When lead tin sulfide (Pb₆SnS₇) (R3̄m) is calculated with PET-MAD-S 1.6 (machine-learned potential), the volume is 27 Å^3/atom.

We ran Hartree-Fock on BaZnO2 (P3121) and found that its theoretical direct gap Eg,dir is 11.63 eV.

When Ga3 N1 P1 Sb1 (P3m1) (+0.75% shear strain between [0001] and [11-20]) is calculated with PBEsol (remark: without LO-TO splitting), the top zone-centre optical mode is 558 cm⁻¹.

When Pt4 S5 Se3 (Pm) is calculated with rVV10, the E_form is -0.4 eV atom⁻¹.